DFT results

Within r²SCAN, rhombohedral Pd-Co-Ni compound Pd2Co3Ni2 in R3m (-3% equibiaxial strain in (11-20)) is found to have a total magnetic moment per atom of 1.1 μ_B/atom.